When ordered Si-for-As substitution (1 per 8 As sites) in GaAs in #216 (Ga₈As₇Si (F4̄3m), uncharged cell, pure shear stress on (111) along [112̄], other stresses zero) is calculated with r²SCAN, the shear stress based on instantaneous area at a shear strain γ of 1.4% is 0.39 GPa, the shear stress based on instantaneous area at a shear strain γ of 3.5% is 1.01 GPa, the shear stress based on instantaneous area at a shear strain γ of 7% is 1.97 GPa, the shear stress based on instantaneous area at a shear strain γ of 10.5% is 2.90 GPa, the shear stress based on instantaneous area at a shear strain γ of 14% is 3.73 GPa and the shear stress based on instantaneous area at a shear strain γ of 17.5% is 4.44 GPa.